{"formula": "Sc2Mn3Ir", "sg": "No. 12", "xc": "DFT (r2SCAN)", "ρλ along the most favorable axis [×10⁻¹⁶ Ω m²]": 10.8}